compound  symmetry  case  functional  result
V2CrS6  C2/m  -  HSE06+D3(BJ)  average DOS within approximately ±0.2 eV of the Fermi level 0.188 states/eV per atom; spin polarization near the Fermi level 57.19 %; maximum local spin moment 2.776 μB
Pd2AgSn  No. 123  Pd_i×, supercell size: 32 atoms  DFT (PBEsol)  average DOS within approximately ±0.4 eV of the Fermi level 0.458 states/eV per atom
Ba3MoO6  No. 148  Nb_Mo (site 2 of 2), 1-in-4 replacement  r²SCAN+rVV10  total spin moment per cell 1 μB; maximum local spin moment 0.113 μB
PbO  No. 186  2D sheet, 1-layer  r²SCAN+rVV10  hole effective mass (harmonic mean over directions) 1.596 mₑ